formula & system & method & remark & E$_{seg}$,FS (interstitial site in bulk Al$_3$Sc, solute on the TaN fracture surface, negative if favourable) [eV] \\
\hline
interstitial N at the coincidence interface of Al3Sc(111) with N-terminated WC-type TaN(0001) & areal solute density 1/0.87 nm⁻², commensurate 1:4 surface cells, θ = 0°, ε(TaN) = -1.6%, -1.6% & r2SCAN & not checked against measurements; an idealized interface, with no sites tried inside the TaN; the conductor would break within itself first; the fracture surfaces are metastable & 1.33 \\